Calculated properties

monoclinic HfO2 (P21/c), Lu on Hf's site next to Sr on Hf's site by HSE06 (remark: the host may rearrange around Lu_Hf–Sr_Hf(+2); the host may rearrange around Sr_Hf(+2)) => complex binding energy for (Lu(Hf)–Sr(Hf)) (q = +2) from Lu(Hf) (q = 0) + Sr(Hf) (q = +2) (energy cost of separating the pair) 0.27 eV